Computed values

SiO2 on Si3N4, N dangling bond (backed by two Si) with Se in place of the N (charge +1; spin moment 1 μB; 5.5 Å into the amorphous Si3N4 from the interface; nearest its centre are Se at 0.0 Å, Si at 2.3 Å and Si at 2.3 Å) in a stack; PBEsol on HSE06 geometries (remark: atoms' shifts narrowly missed their lab check; one small model of the interface); defect-induced chemical shift of the silicon 2p binding energy (initial state, one atom, higher-valued of 2 environments at 3.5 Å from the defect centre): 0.72 eV